Task: estimate the r²SCAN+rVV10 result for Ta3Te2 (space group I4/mmm).
Answer: exfoliation energy per unit area 29.6 meV Å⁻² and non-dispersion part of the exfoliation energy 8.43 meV Å⁻²

Q: What does r²SCAN+D3 give for As<sub>2</sub>Te<sub>2</sub>S (space group R-3m, No. 166) (orbitals: As S Te)?
A: The exfoliation energy per unit area is 22.0 meV Å⁻², the As s contribution to the monolayer valence band maximum is 17 %, the relative As-p weight at the valence band edge of the isolated layer is 3 %, the S s contribution to the monolayer valence band maximum is 0.00 %, the relative S-p weight at the valence band edge of the isolated layer is 29 % and the Te s contribution to the monolayer valence band maximum is 0.00 %.

Task: estimate the r²SCAN+rVV10 result for lanthanum copper iodide (LaCuI) (space group C2/m, No. 12).
Answer: exfoliation energy per unit area 14.1 meV Å⁻²

Q: What does r²SCAN+rVV10 give for Sr<sub>5</sub>Bi<sub>2</sub>Te<sub>2</sub>S<sub>6</sub> (space group P-3m1, No. 164)?
A: The exfoliation energy per unit area is 18.0 meV Å⁻², the IP of the freestanding monolayer is 5.906 eV, the areal magnetization of an isolated monolayer is 0 μB per nm², the calculated smallest direct bandgap minus fundamental bandgap of an isolated layer is 0.24 eV and the calculated band gap increase from bulk to freestanding monolayer is 0.50 eV.

Q: What does r²SCAN+rVV10 give for 2H-NbTe<sub>2</sub> (space group P6<sub>3</sub>/mmc, No. 194)?
A: The exfoliation energy per unit area is 22.1 meV Å⁻² and the non-dispersion part of the exfoliation energy is 3.99 meV Å⁻².

Q: What does r²SCAN+rVV10 give for dehydroxylated pyrophyllite (Al<sub>2</sub>Si<sub>4</sub>O<sub>11</sub>)?
A: The exfoliation energy per unit area is 15.0 meV Å⁻².

Q: What does r²SCAN+D4 give for orthorhombic HSiAsO₃ (space group #62)?
A: The exfoliation energy per unit area is 15.4 meV Å⁻².

Task: estimate the r²SCAN+rVV10 result for BaCu (space group R-3m).
Answer: exfoliation energy per unit area 38.91 meV Å⁻²

Task: estimate the r²SCAN+U+rVV10 result for VOCl (space group Pmmn, No. 59).
Answer: exfoliation energy per unit area 14.7 meV Å⁻²

Task: estimate the r²SCAN+rVV10 result for As2Te2Se (space group R-3m).
Answer: exfoliation energy per unit area 20.5 meV Å⁻², IP of the freestanding monolayer 5.036 eV, areal magnetization of an isolated monolayer 0 μB per nm², calculated smallest direct bandgap minus fundamental bandgap of an isolated layer 0.06 eV and calculated band gap increase from bulk to freestanding monolayer 0.37 eV

Q: What does r²SCAN+rVV10 give for Ge3Te4 (space group R-3m)?
A: The exfoliation energy per unit area is 23.4 meV Å⁻² and the non-dispersion part of the exfoliation energy is 7.21 meV Å⁻².

Task: estimate the vdW-DF3-opt2 result for La<sub>2</sub>PI<sub>2</sub> (space group P-3m1, No. 164).
Answer: exfoliation energy per unit area 14.96 meV Å⁻²

Task: estimate the r²SCAN+D4 result for praseodymium iridium chloride (PrIrCl) (space group P-3m1, No. 164).
Answer: exfoliation energy per unit area 11.9 meV Å⁻² and non-dispersion part of the exfoliation energy 1.9 meV Å⁻²

Q: What does r²SCAN+rVV10 give for Sn3O4 (space group P21/c)?
A: The exfoliation energy per unit area is 25.7 meV Å⁻².

Q: What does r²SCAN+rVV10 give for tantalum selenide (TaSe<sub>5</sub>) (space group Cmcm, No. 63)?
A: The exfoliation energy per unit area is 17.6 meV Å⁻² and the non-dispersion part of the exfoliation energy is 3.72 meV Å⁻².

Task: estimate the r²SCAN+rVV10 result for LiVP2Se6 (space group C2).
Answer: exfoliation energy per unit area 16.9 meV Å⁻²

Q: What does r²SCAN+rVV10 give for MnSn2Se4 (space group R-3m)?
A: The exfoliation energy per unit area is 21.65 meV Å⁻².

Q: What does r²SCAN+rVV10 give for Bi<sub>3</sub>SbS<sub>6</sub> (space group P2<sub>1</sub>/m, No. 11)?
A: The exfoliation energy per unit area is 50.2 meV Å⁻².

Task: estimate the r²SCAN+U+rVV10 result for TiGeO<sub>3</sub> (space group R-3, No. 148).
Answer: exfoliation energy per unit area 15.82 meV Å⁻²

Q: What does r²SCAN+rVV10 give for 3R-TaSe<sub>2</sub> (space group R3m, No. 160)?
A: The exfoliation energy per unit area is 21.8 meV Å⁻² and the non-dispersion part of the exfoliation energy is 4.44 meV Å⁻².

Task: estimate the r²SCAN+rVV10 result for platinum chromium oxide (PtCr<sub>2</sub>O<sub>8</sub>) (space group C2/m, No. 12).
Answer: exfoliation energy per unit area 20.1 meV Å⁻²

Q: What does r²SCAN+rVV10 give for cobalt tantalum selenide (Co<sub>2</sub>TaSe<sub>2</sub>) (space group Pnma, No. 62)?
A: The exfoliation energy per unit area is 25.11 meV Å⁻².

Q: What does r²SCAN+D4 give for Si<sub>2</sub>Te<sub>3</sub> (space group P-31m, No. 162)?
A: The exfoliation energy per unit area is 17.4 meV Å⁻² and the non-dispersion part of the exfoliation energy is 5.67 meV Å⁻².

Q: What does r²SCAN+D4 give for CdI2-type ZrTe<sub>2</sub>?
A: The exfoliation energy per unit area is 16.05 meV Å⁻².

Q: What does r²SCAN+rVV10 give for La<sub>4</sub>P<sub>2</sub>I<sub>3</sub> (space group P-3m1, No. 164)?
A: The exfoliation energy per unit area is 14.35 meV Å⁻².

Q: What does r²SCAN+D4 give for moncheite (PtTe<sub>2</sub>) (orbitals: Pt Te)?
A: The exfoliation energy per unit area is 23.2 meV Å⁻², the Pt s contribution to the monolayer valence band maximum is 0.00 %, the Pt d character at the valence band maximum of the free-standing monolayer is 0.00 %, the Te s contribution to the monolayer valence band maximum is 0.00 %, the relative Te-p weight at the valence band edge of the isolated layer is 97 % and the Pt s-orbital character of the CBM in the freestanding monolayer is 1 %.

Q: What does r²SCAN+U+rVV10 give for silver vanadium iodide (AgVI<sub>3</sub>) (space group R-3, No. 148)?
A: The exfoliation energy per unit area is 15.5 meV Å⁻².

Task: estimate the r²SCAN+rVV10 result for nickel chromium telluride (Ni<sub>2</sub>CrTe<sub>3</sub>) (space group P2<sub>1</sub>/m, No. 11).
Answer: exfoliation energy per unit area 24.93 meV Å⁻²

Q: What does r²SCAN+rVV10 give for NbWS4 (space group Pm)?
A: The exfoliation energy per unit area is 24.8 meV Å⁻² and the non-dispersion part of the exfoliation energy is 5.45 meV Å⁻².

Q: What does optB86b-vdW give for TaBSe (space group R-3m)?
A: The exfoliation energy per unit area is 26.6 meV Å⁻².

Task: estimate the vdW-DF-cx result for Sn5Te6 (space group R-3m).
Answer: exfoliation energy per unit area 26.5 meV Å⁻², IP of the freestanding monolayer 5.006 eV, areal magnetization of an isolated monolayer 0 μB per nm², calculated band gap increase from bulk to freestanding monolayer 0.00 eV and vacuum potential step across an isolated monolayer 0.00 eV

Task: estimate the r²SCAN+rVV10 result for indium selenide (InSe<sub>2</sub>) (space group C2/m, No. 12).
Answer: exfoliation energy per unit area 17.8 meV Å⁻² and non-dispersion part of the exfoliation energy 3.6 meV Å⁻²